HISS gives AlNbW<sub>6</sub> [C2/m] a theoretical energy gap of 0.00 eV.
r2SCAN meta-GGA gives the (010) surface of Au3In5Sn [Imm2] (13.9 Å film) a theoretical energy gap of 0.00 eV.
DD-r²SCANH gives a neutral P vacancy (next to 2 B) in AlB2P2As [Cmc21] (72-atom cell) a net magnetic moment of the simulation cell (spin only) of 1 μB and a largest on-site spin moment of 0.264 μB.
PET-MAD-S 1.6 (machine-learned potential) predicts that Zn substituting for Cd (site 2 of 3) in Cd5HgO6 [C2/m] (1 in 15) has an energy of substitution of -0.11 eV.
DFT-LDA gives the (100) surface of BaSO4 [Pnma] (13.3 Å film) a theoretical smallest valence-to-conduction band gap at the same k-point of 4.598 eV.
r2SCAN meta-GGA predicts that B82-Zr2Al [P63/mmc] has a lattice constant a of 4.899 Å, a c-axis length of 5.937 Å, a crystal density of 5.636 g/cc, a mean distance to the closest neighbouring atom of 2.875 Å and an average distance between Zr and its 11 nearest neighbours of 3.103 Å. Experiment gives it a = 4.89 Å (NiAs type). Experiment gives Zr2Al (phase not stated) a density of 5.654 g/cm³ (X-ray density).
DFT (PBEsol) gives the (11-20) surface of AuIn<sub>2</sub>Ni [P-3m1] (8.3 Å thick film) a vacuum work function of 4.32 eV.
r2SCAN meta-GGA predicts that the (110) surface of C<sub>4</sub>NbTa<sub>2</sub>Ti [P4/mmm] (8.8 Å thick film) has a surface formation energy of 1.59 J/m².